PBE+D3(BJ) gives HfO2 [P-3m1] (+3.6% shear strain between [11-20] and [0001]) a mean distance to the nearest neighbour of 2.098 Å, a shortest distance from Hf to its first shell of neighbours of 2.098 Å and a longest distance from Hf to its first shell of neighbours of 2.099 Å.
rev-vdW-DF2 gives GeSi3C3Sn [P3m1] (-1% biaxial strain in the (0001) plane) a volume of 14.0 Å³ per atom.
rev-vdW-DF2 gives B2NAs [#187] a volume of 13.4 Å³ per atom.
GGA-PBE predicts that CoNiGeSi [#25] has a net moment of 0.11 μB per atom.
GGA-PBEsol gives Sc5In2N7 [#12] (biaxial ε_∥ = -1.6%, (010) plane) an energy relative to the unstrained cell of 8.762 meV/atom and a mean in-plane stress, positive in tension of -7.567 GPa.
GGA-PBE gives GaAl3O6 [#148] (+1% uniaxial strain parallel to [11-20]) a mean transverse strain of -0.249 %.
GGA-PBE gives Ti3Pd4NiSi8 [#6] (-0.5% uniaxial strain parallel to [100]) a density of states within about 0.4 eV of the Fermi level of 0.434 states/eV per atom, an energy relative to the unstrained cell of 0.177 meV/atom and a uniaxial stress, positive in tension of -0.690 GPa.
rSCAN gives PbGe [#186] a computed band gap of 0.00 eV.
PET-OMat-S (machine-learned potential) gives SnSi5C6 [P3m1] a lowest optical phonon at the zone centre (negative if imaginary) of 96.97 cm⁻¹.
r²SCAN predicts that FeCoB2 [#119] has a net moment of 0.46 μB per atom.
GGA-PBEsol predicts that Mg4Zn3O7 [#12] (C2/m ordered phase, 43% dissimilar pairs) has an energy relative to the Cm order of 1.690 meV/atom.
GGA-PBE predicts that In3Ga5N4As4 [#156] (-0.75% uniaxial strain parallel to [1-100]) has a lattice constant a of 3.734 Å, a lattice constant c of 25.17 Å, a density of 5.702 g/cm³, a mean distance to the nearest neighbour of 2.228 Å, a shortest distance from In to its first shell of neighbours of 2.169 Å and a longest distance from In to its first shell of neighbours of 2.618 Å.
GGA-PBEsol gives HZO (HfZrO4) [#14] a volume of 12.6 Å³ per atom.
GGA-PBE predicts that KLaInTaO6 [#99] has an energy of formation of -2.56 eV per atom.
GGA-PBE gives Ni6BSn2 [P-62m] a density of states at the Fermi level of 0.498 states/eV per atom.
GGA-PBEsol predicts that InAlO3 [Pm-3m] has a density of states within about 0.2 eV of the Fermi level of 0.252 states/eV per atom.
PET-OMAD-S+D3(BJ) (machine-learned potential) gives Cd3ZnSe4 [#4] a bulk modulus of 58 GPa.
GGA-PBEsol gives Sc3GaN4 [#123] a bulk modulus of 211 GPa.
GGA-PBE predicts that In2AlAsSb2 [#44] (biaxial ε_∥ = -4.5%, (001) plane) (remark: doubtful) has an energy relative to the unstrained cell of 29.44 meV/atom.
GGA-PBE gives La4N2O3 [Pnnm] (remark: without LO-TO splitting) a top optical phonon of 564 cm⁻¹.
GGA-PBE gives TiNiSi [F-43m] a lattice constant a of 5.575 Å, a density of 5.162 g/cm³, a mean distance to the nearest neighbour of 2.414 Å, a shortest distance from Ni to its first shell of neighbours of 2.414 Å and a longest distance from Ni to its first shell of neighbours of 2.414 Å.
GGA-PBEsol predicts that In2TeS [#43] has a mean electron mass of 0.48 electron masses.
GGA-PBEsol gives MgZnO2 [#8] (biaxial ε_∥ = -0.5%, (010) plane) a lattice constant a of 11.71 Å, a lattice constant b of 3.286 Å, a lattice constant c of 7.583 Å, a density of 4.280 g/cm³, a mean distance to the nearest neighbour of 1.966 Å and a shortest distance from Zn to its first shell of neighbours of 1.965 Å.
LDA predicts that HgZnTe2 [P3m1] has an energy of formation of -0.23 eV per atom.